Relaxed structures from a DFT study of an O vacancy near the interface of HfO2 on GaN(0001)

They can include metastable forms and reference structures, such as a clean host or a free molecule. Learned potentials proposed many of the starting structures, and made any amorphous part.

A periodic cell (Ga150H8Hf72N150O145), relaxed in HSE06:
525
Lattice="11.037 11.47 0 -11.92 11.47 0 0.3635 -0.1144 23.3649" pbc="T T T"
N -2.529 2.607 0.101
N 2.567 3.986 0.109
N -6.592 6.403 0.126
N 4.881 6.403 0.134
N 1.828 7.03 0.141
N -1.227 7.879 0.083
N -10.481 10.267 0.121
N 0.984 10.266 0.11
N -5.197 11.896 0.084
N 6.28 11.902 0.08
N -2.987 14.083 0.056
N -6.132 14.86 0.054
N 5.325 14.883 0.098
N 2.125 15.469 0.135
N -0.971 16.211 0.142
N -1.663 19.349 0.103
N 0.572 1.595 0.195
N -0.499 4.723 0.16
N -4.473 8.641 0.213
N 6.998 8.648 0.207
N -7.307 9.357 0.224
N 4.159 9.356 0.219
N 0.132 13.086 0.155
N 1.415 18.521 0.186
N -3.469 5.642 0.277
N -2.145 10.938 0.314
N 9.329 10.936 0.336
N 3.21 12.469 0.318
N -3.919 17.126 0.268
N -8.247 12.46 0.376
Ga 4.374 4.577 0.712
Ga 0.548 8.438 0.698
Ga -2.655 9.088 0.717
Ga 3.924 16.065 0.742
Ga 0.121 19.913 0.717
Ga -3.097 20.554 0.725
Ga -0.742 2.914 0.838
Ga -3.938 3.797 0.792
Ga 1.261 5.264 0.805
Ga -1.644 6.115 0.823
Ga -5.637 10.085 0.847
Ga 5.841 10.089 0.848
Ga -8.676 10.607 0.773
Ga 2.788 10.613 0.752
Ga -3.435 12.328 0.78
Ga 8.043 12.321 0.801
Ga 4.941 13.118 0.847
Ga -1.21 14.399 0.787
Ga -4.364 15.271 0.768
Ga 0.804 16.755 0.8
Ga -2.096 17.591 0.833
Ga 6.628 6.873 0.949
Ga -7.908 7.633 0.918
Ga 3.538 7.614 0.902
Ga -6.521 13.106 0.866
Ga -9.67 13.679 0.9
Ga 1.797 13.694 0.895
Ga -4.845 6.866 0.954
Ga -11.813 11.392 0.997
Ga -0.339 11.413 0.971
N 4.445 4.578 2.712
N 0.51 8.399 2.702
N -2.595 9.142 2.719
N 2.728 10.679 2.745
N -3.449 12.24 2.747
N -4.344 15.293 2.745
N 3.998 16.057 2.735
N 0.072 19.872 2.718
N -3.038 20.612 2.725
N -0.803 3.006 2.801
N -3.907 3.819 2.763
N 1.356 5.322 2.765
N -1.703 6.106 2.78
N 6.663 6.864 2.85
N -7.895 7.63 2.841
N 3.571 7.627 2.823
N -5.649 9.982 2.801
N 5.824 9.983 2.797
N -8.746 10.673 2.766
N 8.024 12.238 2.761
N -6.536 13.019 2.799
N 4.93 13.018 2.785
N -9.651 13.733 2.835
N 1.826 13.734 2.827
N -1.244 14.48 2.771
N 0.909 16.796 2.766
N -2.146 17.58 2.784
N -4.813 6.861 2.855
N -0.376 11.428 2.869
N -0.816 22.89 2.891
Ga -2.58 2.541 3.419
Ga 2.698 4.063 3.401
Ga -0.396 4.806 3.414
Ga -3.46 5.592 3.436
Ga 4.887 6.338 3.423
Ga 1.79 7.11 3.399
Ga -1.257 7.9 3.381
Ga -4.345 8.671 3.414
Ga 7.132 8.672 3.411
Ga -7.417 9.428 3.415
Ga 4.053 9.427 3.397
Ga -10.493 10.146 3.432
Ga 0.978 10.149 3.412
Ga -2.168 10.92 3.405
Ga 9.309 10.916 3.416
Ga -5.204 11.75 3.427
Ga 6.263 11.753 3.426
Ga -8.306 12.455 3.407
Ga 3.166 12.458 3.405
Ga -3.016 14.013 3.401
Ga -6.119 14.811 3.391
Ga 5.348 14.81 3.396
Ga 2.248 15.538 3.406
Ga -0.839 16.275 3.41
Ga -3.901 17.063 3.428
Ga 4.448 17.811 3.445
Ga 1.356 18.58 3.406
Ga -1.695 19.371 3.385
Ga 0.506 1.752 3.47
Ga 0.058 13.228 3.456
N -6.111 14.781 5.346
N 0.499 1.762 5.407
N 2.708 4.064 5.36
N -0.389 4.816 5.377
N -3.469 5.591 5.388
N 4.912 6.352 5.368
N 1.809 7.11 5.361
N -1.265 7.885 5.353
N -4.346 8.647 5.372
N 7.134 8.65 5.366
N -7.427 9.408 5.37
N 4.045 9.405 5.354
N 0.951 10.159 5.369
N -2.152 10.926 5.361
N 9.326 10.926 5.369
N -5.213 11.711 5.37
N 6.257 11.714 5.369
N -8.313 12.46 5.359
N 3.161 12.461 5.358
N 0.057 13.232 5.398
N -3.018 13.999 5.367
N 8.454 13.999 5.381
N 5.359 14.78 5.353
N 2.262 15.533 5.367
N -0.827 16.288 5.375
N -3.905 17.064 5.377
N 4.471 17.821 5.388
N 1.374 18.581 5.371
N -1.702 19.358 5.353
N 0.517 21.631 5.384
Ga 2.28 2.267 5.981
Ga -0.821 3.04 6.036
Ga 4.478 4.57 5.985
Ga 1.376 5.327 6.004
Ga -1.701 6.103 6.01
Ga -4.802 6.87 6.02
Ga 6.681 6.87 6.002
Ga 3.581 7.625 5.986
Ga 0.492 8.381 6.01
Ga 8.895 9.148 6.023
Ga -2.587 9.151 6.021
Ga -5.666 9.923 6.006
Ga 5.808 9.92 5.99
Ga -8.751 10.675 6.002
Ga 2.72 10.673 5.987
Ga -0.385 11.437 5.992
Ga 11.097 11.435 5.999
Ga -3.454 12.21 6.011
Ga 8.021 12.207 6.012
Ga -6.543 12.982 5.97
Ga 4.929 12.986 5.978
Ga 1.833 13.739 5.987
Ga -1.26 14.514 6.03
Ga -4.342 15.276 5.992
Ga 7.125 15.273 6.006
Ga 4.028 16.041 6.003
Ga 0.936 16.8 6.016
Ga -2.137 17.577 6.008
Ga 3.145 19.1 6.006
Ga 0.053 19.853 6.017
N 2.282 2.264 7.924
N 4.49 4.564 7.926
N 3.578 7.613 7.947
N 5.803 9.905 7.937
N -8.756 10.672 7.948
N 2.714 10.663 7.934
N -0.385 11.446 7.948
N -6.532 12.961 7.91
N 4.941 12.966 7.921
N 1.837 13.728 7.937
N -4.331 15.268 7.944
N 4.036 16.035 7.946
N -0.814 3.04 8.009
N 1.378 5.32 7.971
N -1.708 6.093 7.973
N -4.811 6.868 7.983
N 6.679 6.869 7.963
N 0.483 8.375 7.97
N -2.589 9.154 7.98
N 8.896 9.15 7.981
N -5.672 9.912 7.955
N 11.098 11.449 7.95
N -3.449 12.192 7.965
N 8.027 12.187 7.964
N -1.249 14.515 8.002
N 7.128 15.26 7.963
N 0.942 16.797 7.984
N -2.14 17.574 7.97
N 3.147 19.096 7.964
N 0.043 19.855 7.97
Ga 2.733 4.04 8.541
Ga -8.298 12.466 8.538
Ga 3.177 12.451 8.532
Ga -6.108 14.742 8.529
Ga 0.535 1.745 8.592
Ga -0.389 4.839 8.636
Ga -3.483 5.588 8.587
Ga 4.909 6.346 8.582
Ga 1.818 7.108 8.589
Ga -1.29 7.873 8.635
Ga -4.356 8.658 8.637
Ga 7.129 8.656 8.624
Ga -7.428 9.406 8.607
Ga 4.046 9.394 8.573
Ga 0.938 10.174 8.556
Ga -2.127 10.925 8.642
Ga 9.359 10.923 8.635
Ga -5.223 11.685 8.59
Ga 6.252 11.677 8.572
Ga 0.083 13.215 8.592
Ga -3.026 13.973 8.581
Ga 8.443 13.967 8.584
Ga 5.346 14.749 8.566
Ga 2.282 15.507 8.573
Ga -0.827 16.316 8.64
Ga -3.909 17.063 8.581
Ga 4.453 17.813 8.619
Ga 1.383 18.598 8.599
Ga 0.504 21.649 8.567
Ga -1.717 19.348 8.651
N 2.774 4.025 10.478
N -3.509 5.574 10.536
N 4.885 6.34 10.547
N 4.036 9.384 10.521
N 0.931 10.176 10.497
N -5.209 11.67 10.537
N 6.264 11.651 10.514
N 3.209 12.429 10.459
N -8.274 12.473 10.46
N -3.025 13.95 10.549
N -6.097 14.721 10.452
N 5.338 14.733 10.505
N 2.299 15.468 10.514
N -3.928 17.055 10.531
N 0.502 21.665 10.501
N 0.57 1.758 10.562
N -0.38 4.843 10.648
N 1.795 7.094 10.57
N -1.301 7.864 10.592
N -4.365 8.668 10.59
N 7.12 8.666 10.576
N -7.433 9.415 10.564
N -2.102 10.93 10.612
N 9.387 10.927 10.598
N 0.106 13.219 10.572
N 8.439 13.94 10.558
N -0.829 16.323 10.644
N 4.421 17.8 10.589
N 1.367 18.607 10.552
N -1.723 19.344 10.614
Ga -4.365 15.252 11.049
Ga 2.373 2.259 11.129
Ga -0.808 3.011 11.065
Ga 4.537 4.518 11.121
Ga 1.467 5.256 11.119
Ga -4.825 6.885 11.136
Ga 6.673 6.88 11.124
Ga 0.462 8.416 11.09
Ga -8.764 10.713 11.09
Ga 2.711 10.667 11.07
Ga 4.965 12.941 11.131
Ga 1.921 13.681 11.109
Ga -1.255 14.5 11.075
Ga 7.094 15.242 11.054
Ga 1.013 16.771 11.132
Ga 0.044 19.915 11.13
Ga 3.564 7.63 11.163
Ga 5.77 9.919 11.246
Ga -3.473 12.147 11.184
Ga 8.002 12.116 11.162
Ga -6.52 12.96 11.151
Ga 4.022 15.989 11.23
Ga 3.122 19.123 11.213
Ga -1.787 6.107 11.293
Ga -2.602 9.148 11.337
Ga 8.884 9.152 11.334
Ga -5.695 9.942 11.285
Ga -0.34 11.436 11.255
Ga 11.148 11.443 11.254
Ga -2.214 17.589 11.319
O -0.879 2.747 12.905
O 2.062 5.224 12.935
H -2.605 9.239 12.893
H 8.843 9.239 12.889
O 2.593 10.797 12.892
O -8.953 11.023 12.874
O 5.022 12.71 12.944
O -6.561 12.77 12.949
O -1.348 14.259 12.944
O 7.072 15.134 12.929
O -4.385 15.179 12.909
O -7.088 15.704 12.949
O 1.587 16.874 12.866
O 2.506 2.394 13.026
O -5.07 6.887 12.982
O 6.434 6.863 12.967
O 3.381 7.81 13.046
O 0.601 8.549 12.972
O 2.076 13.461 12.988
O 0.238 20.095 13.001
O -2.234 6.226 13.068
O -8.032 7.909 13.098
O 5.611 9.896 13.106
O -11.564 11.544 13.12
O -0.046 11.531 13.133
O 7.88 12.026 13.085
O -3.591 12.112 13.111
O 4.266 15.719 13.073
O -2.641 17.697 13.113
O -5.754 9.942 13.152
Hf 1.544 6.984 13.875
Hf 0.253 13.488 13.946
Hf 8.373 13.888 13.878
Hf 1.158 18.5 13.882
Hf 0.698 1.911 13.991
Hf -5.03 5.115 14.038
Hf 3.519 12.244 14.03
Hf -3.115 13.954 13.963
Hf 5.14 7.997 14.134
Hf -5.421 16.569 14.096
Hf -6.301 8.098 14.225
Hf -7.983 12.299 14.167
Hf 3.371 4.316 14.332
Hf 1.139 10.117 14.263
Hf -10.219 10.189 14.355
O 4.736 6.029 14.614
Hf 6.882 11.023 14.617
O -0.037 5.947 14.691
Hf -4.523 11.1 14.657
O -0.447 17.476 14.719
O 4.378 17.627 14.726
O 1.155 15.068 14.829
Hf 3.206 15.846 14.842
O 6.806 8.959 14.937
O -2.385 4.042 15.01
Hf -2.041 6.161 15.004
O -4.593 8.993 15.038
Hf -2.432 17.601 15.039
O -3.104 15.627 15.099
O 1.475 3.389 15.224
O -8.354 10.469 15.179
O -10.016 12.272 15.151
O -1.041 1.788 15.334
O 2.783 10.71 15.319
O 2.426 5.871 15.416
O 1.461 8.248 15.44
O 5.114 11.757 15.502
O -6.319 11.883 15.542
O -4.166 13.181 15.542
O 7.268 13.166 15.491
O 3.407 13.729 15.523
O -7.938 14.011 15.461
O 2.037 17.475 15.453
O 1.024 19.79 15.528
O -4.032 6.056 15.578
O 0.806 12.467 15.555
O 5.213 15.453 15.626
O -4.458 17.86 15.627
O -0.198 10.063 15.753
O -5.892 15.582 15.785
O -0.619 21.64 15.77
O 8.509 10.656 15.872
O -2.85 10.791 15.854
O 4.203 8.433 15.997
O -1.789 7.907 16.198
O -7.168 8.439 16.162
Hf 0.352 16.321 16.245
Hf 0.687 4.926 16.345
O -2.22 19.324 16.326
Hf 7.77 8.725 16.642
Hf -3.5 9.026 16.691
Hf 10.207 11.62 16.651
Hf -0.844 11.749 16.681
Hf 5.498 13.621 16.68
Hf -5.899 13.711 16.716
Hf 4.122 10.366 16.837
Hf -2.156 3.132 16.86
O -1.549 5.277 16.875
Hf -7.229 10.443 16.864
Hf -2.528 14.564 16.941
O -1.721 16.516 16.86
Hf 2.962 7.128 16.971
Hf -9.413 13.662 17.041
O 2.242 15.692 17.038
Hf 2.54 18.67 17.043
Hf -0.007 8.552 17.14
O 6.204 10.101 17.104
Hf 1.987 13.574 17.127
O -5.19 10.216 17.155
Hf -0.413 20.072 17.16
O 4.62 5.854 17.282
O -0.163 14.629 17.252
O 2.389 4.323 17.401
O 6.993 14.978 17.41
Hf -5.263 16.933 17.395
O 4.206 17.363 17.351
O 0.796 1.231 17.511
Hf -4.821 5.526 17.466
O 0.761 6.604 17.474
O 0.307 17.968 17.489
O -0.172 3.635 17.648
O -4.391 14.912 17.601
O -8.389 11.984 17.719
O 2.077 8.91 17.835
O 3.134 11.937 17.794
O -4.452 7.521 17.857
O 6.751 7.506 17.946
O 1.585 20.353 17.933
O 0.595 12.374 18.045
O -1.996 12.892 18.006
O 9.312 12.919 17.998
O -7.507 14.304 18.118
O -0.836 10.152 18.155
O 3.953 14.206 18.176
O -1.296 21.698 18.158
O -5.847 12.378 18.345
O 5.73 12.362 18.325
O 8.194 9.493 18.645
O -3.438 17.425 18.644
O -3.266 9.613 18.71
Hf 3.823 4.747 18.787
O -7.045 9.849 18.849
O 4.425 9.829 18.831
Hf 3.348 16.138 18.794
Hf -1.483 17.282 18.773
Hf -1.171 5.547 18.879
O -3.137 5.725 18.895
O 3.074 6.73 19.047
O -1.131 7.581 19.112
Hf 6.398 10.523 19.108
O 2.574 18.123 19.097
O -1.211 19.249 19.123
Hf 0.018 2.231 19.181
Hf -5.091 10.578 19.192
Hf -0.348 13.757 19.214
O -6.04 16.348 19.236
O 2.097 2.665 19.335
O 1.596 14.66 19.317
O 5.367 16.253 19.255
O -1.709 15.318 19.402
Hf 3.951 12.526 19.649
Hf -7.601 12.62 19.62
O -1.448 3.67 19.686
Hf -3.531 7.603 19.709
Hf 2.86 8.9 19.705
Hf -4.113 19.05 19.744
Hf -8.619 8.956 19.757
Hf 9.663 10.415 19.923
Hf -1.79 10.512 19.925
O -0.084 0.535 20.298
O -5.005 8.908 20.433
O -9.137 10.748 20.362
O 7.959 11.587 20.397
O -3.56 11.665 20.418
O -0.579 12.093 20.422
O 6.414 8.927 20.468
O 2.443 10.671 20.463
O 1.376 5.097 20.746
O 5.339 11.476 20.728
O 5.131 13.916 20.745
O -6.345 13.976 20.679
O 1.351 7.854 20.822
O -6.196 11.541 20.754
O 3.916 4.698 20.941
O 0.989 19.441 20.946
O -2.858 20.135 20.939
O -2.407 8.778 20.999
O 3.422 16.163 20.965
O -1.895 17.422 20.956
O -1.407 5.876 21.089
O 3.992 7.903 21.128
O -7.424 7.955 21.104
O -0.243 9.849 21.144
O 2.415 13.016 21.139
Hf -5.769 15.867 21.141
O 0.83 16.719 21.065
O -4.59 6.448 21.175
O -3.938 14.926 21.203
Hf 5.716 15.838 21.164
O -5.061 17.921 21.199
O 0.187 2.826 21.3
Hf -0.638 7.82 21.278
O -0.3 14.379 21.256
O 7.487 14.854 21.293
Hf -1.014 19.303 21.303
O -0.78 21.338 21.286
Hf 2.123 3.327 21.428
Hf 2.636 6.423 21.439
O -8.947 12.957 21.358
Hf -4.809 12.814 21.499
Hf 6.708 12.762 21.476
Hf 1.662 14.899 21.463
Hf 2.259 17.944 21.493
Hf -10.49 11.428 21.623
Hf 1.01 11.41 21.596
Hf -1.918 15.473 21.577
Hf -1.483 3.904 21.707
Hf -5.666 8.017 22.063
Hf 5.747 8.038 22.1
H -3.667 17.249 22.645
H -3.216 5.759 22.651
H -1.695 10.839 22.668
H 9.8 10.826 22.692
H -7.944 12.449 22.724
H 3.539 12.461 22.669
